Computed values

α-Al2O3 in R-3c, Ca on Al's site next to interstitial Cu, charge +1, spin 1/2, about C1 symmetry, nucleus: Cu with 6 O at 1.86 to 2.03 Å and 2 Al at 2.23 to 2.27 Å, part of the defect and with the most spin | HSE06 (remark: transition-metal guests' couplings missed their lab check; much of the isotropic part may be the PAW potential's error; the orbital term is left out, and may be large) | copper-63 hyperfine interaction along the principal axis of weakest coupling: 368 MHz | ⁶³Cu hyperfine A-tensor eigenvalue with the second-largest absolute value: -432 MHz | largest-magnitude principal value of the ⁶³Cu hyperfine tensor: -536 MHz | ⁶³Cu Fermi contact term due to core polarisation: -209 MHz
zinc(II) oxide (ZnO), Cu–S complex (Cu_Zn–S_O), charge +2, spin 1/2, about C1 symmetry, nucleus: Cu with 2 O at 1.82 Å, 1 S at 2.18 Å and 2 Zn at 2.59 to 2.72 Å, part of the defect and with the most spin | HSE06 (remark: transition-metal guests' couplings missed their lab check; much of the isotropic part may be the PAW potential's error; the orbital term is left out, and may be large) | copper-63 hyperfine interaction along the principal axis of weakest coupling: 39.7 MHz | ⁶³Cu hyperfine A-tensor eigenvalue with the second-largest absolute value: 191 MHz | largest-magnitude principal value of the ⁶³Cu hyperfine tensor: -518 MHz | ⁶³Cu Fermi contact term due to core polarisation: -160 MHz